Within r2SCAN+rVV10, Si-Mg-O-N glass (cation ratio Si:Mg = 86:14, N/(N+O) = 0.2) (remark: a learned potential made the glass) is found to have a harmonic heat capacity (500 K) of 0.980 J/(g K) and a harmonic heat capacity (600 K) of 1.04 J/(g K).